First-principles data

formula  system  theory  remark  mean ΔE_rxn from zero up to this coverage [eV]  average reaction energy from 1.2 per nm² to this coverage [eV]
bare ZrN(100) following iodine adsorption, 2.4 × 10¹⁴ cm⁻² I added  reaction 1/2 I2(g) → I(surface), cell area 0.84 nm²  r2SCAN+rVV10  not checked against measurements  -2.70  -2.58